When trigonal KFeMo2O8 (P-3m1) is calculated with r2SCAN, the average volume per atom is 16.4 A^3/atom.
We ran PET-MAD-S 1.6 (machine-learned potential) on B4NP2As (Cm) and found that its E_form is -0.22 eV/atom.
We ran HSE06 on a neutral C antisite on the N site (C_N) in hexagonal NbMoCN (P-6m2) (32-atom cell, from the pure elements) (remark: doubtful: it includes the strain energy of another functional's geometry) and found that its energy of formation is 1.41 eV.
We ran LDA on a neutral Sn interstitial in BaSn2O3 (Pnna) (24-atom cell, from the pure elements) (remark: doubtful: it includes the strain energy of another functional's geometry) and found that its energy of formation is 2.18 eV.
We ran rMS-RPBEl on hexagonal Au2InSn3 (P-6m2) and found that its near-Fermi-level density of states (DOS, window half-width ≈ 0.4 eV) is 0.444 states/eV per atom.
When a neutral Ge antisite on the Se site (Ge_Se) (3-fold site) in cubic Cr4GeSe8 (F-43m) (26-atom cell, from the pure elements) is calculated with r2SCAN (remark: doubtful: the cell isn't fully relaxed), the energy of formation is 3.27 eV.
We ran GLLB-SC on a neutral vacant S site (Va_S) (site 5 of 5) in monoclinic Mg2Zn4S5Se (Cm) (36-atom cell) and found that its theoretical largest gap near E_F is 3.511 eV and its theoretical energy of the lowest unoccupied state relative to the highest occupied state is 3.511 eV.
When Sn at the Nb position (Sn_Nb) in orthorhombic Ti2NbB4 (Immm) (1 in 5) is calculated with SevenNet-0 (machine-learned potential), the ΔE_sub is 3.49 eV.
We ran r2SCAN+D3(BJ)-ATM+SOC on the orthorhombic HfTi2N2(100) surface (Immm) (4.6 Å film) and found that its work function φ is 3.26 eV.
We ran r2SCAN on Ir2Ni12CuAg (Cmmm) and found that its net spin moment is 0.64 μB/atom.
When Cd2Ge2P3As (C2) is calculated with GAM, the average electron effective mass is 0.07 mₑ.
When orthorhombic Ru3Co2NiCu2 (C222) is calculated with PBEsol, the near-Fermi-level density of states (DOS, window half-width ≈ 0.4 eV) is 1.340 states/eV per atom, the spin polarization P close to the Fermi level is -14.15 % and the max. atomic spin moment m_s is 1.002 Bohr magnetons.
We ran PET-OMAD-S (machine-learned potential) on LiCu3Cl4 (I-42m) and found that its bulk elastic modulus is 47 GPa.
When a neutral Pd antisite on the Sn site (Pd_Sn) in orthorhombic Pd4NiCuSn2 (Pmmm) (32-atom cell, from the pure elements) is calculated with r2SCAN, the energy of formation is 0.83 eV.
We ran rVV10 on a freestanding sheet of monoclinic TiCo2Se3 (P2_1/m) (2 layers) and found that its near-Fermi-level density of states (DOS, window half-width ≈ 0.2 eV) is 0.672 states/eV per atom, its spin polarization P close to the Fermi level is -49.23 % and its max. atomic spin moment m_s is 1.508 Bohr magnetons.
We ran rVV10 on a freestanding sheet of monoclinic SbSeO (C2) (1 layer) and found that its average electron effective mass is 0.59 mₑ.
When the tetragonal HfNbSn(100) surface (I4/mmm) (8.0 Å film) is calculated with PET-OMat-S (machine-learned potential), the specific surface energy is 1.70 J/m².
We ran PBEsol on monoclinic YNi11Si (C2/m) and found that its near-Fermi-level density of states (DOS, window half-width ≈ 0.4 eV) is 1.540 states/eV per atom, its spin polarization P close to the Fermi level is -13.43 % and its max. atomic spin moment m_s is 0.186 Bohr magnetons.
We ran PBEsol+U on the monoclinic VAlO3(100) surface (P2_1/m) (9.8 Å film) (remark: not the ground state; doubtful: it includes the strain energy of another functional's geometry) and found that its specific surface energy is 1.78 J/m².
When LaBiO2Te (I4mm) is calculated with r2SCAN+D4, the average electron effective mass is 0.21 mₑ.
We ran HSE06 on Li4Ba3Bi4 (C2/m) and found that its near-Fermi-level density of states (DOS, window half-width ≈ 0.4 eV) is 0.110 states/eV per atom.
When tetragonal Sc5Pd4Au (P4/mmm) is calculated with PBEsol, the average volume per atom is 17.7 A^3/atom.
When Mo at the Ta position (Mo_Ta) in cubic Laves phase TaCr2 (12.5% Mo) is calculated with r2SCAN, the near-Fermi-level density of states (DOS, window half-width ≈ 0.4 eV) is 1.020 states/eV per atom.
We ran r2SCAN on a neutral Ru antisite on the Pt site (Ru_Pt) (next to 8 Pt and 4 Ru) in tetragonal Ru4Pt3 (I4/mmm) (35-atom cell) and found that its average outward breathing displacement of the defect's nearest neighbours is -0.035 Å and its largest atomic shift in the host crystal is 0.057 Å.
When orthorhombic Ti2Al3Pt3 (Pmmn) is calculated with PBEsol, the E_form is -0.75 eV/atom.
When Ca at the Mg position (Ca_Mg) (13-fold site) in hexagonal Mg2Ga (P-62m) (1 in 18) is calculated with r2SCAN, the lattice constant a is 7.764 Å, the length of lattice vector c is 3.473 Å, the average bond length at the dopant site (13 nearest neighbors) is 3.228 Å and the relative variation of the volume per atom is 2.484 %.
When a neutral Si vacancy (site 2 of 2) in SnGe5Si2 (Pm) (32-atom cell, from the pure elements) is calculated with PET-MAD-S 1.6 (machine-learned potential), the energy of formation is 1.83 eV.
We ran PBEsol on monoclinic HfTa4C2N2 (C2/m) and found that its E_form is -0.97 eV/atom.
We ran PBEsol on the (110) surface of In2SbSe (P4/mmm) (11.9 Å film) and found that its specific surface energy is 0.29 J/m².
We ran PBEsol on Hf4O (Fdd2) and found that its lowest q = 0 optical phonon frequency ν_opt (minus sign if imaginary) is 74.73 cm^-1.
When trigonal ZrNb3CN3 (P3m1) is calculated with PBEsol, the theoretical E_g is 0.00 eV.
When the hexagonal IrCo(11-20) surface (P-6m2) (7.9 Å film) is calculated with HISS, the theoretical E_g is 0.00 eV.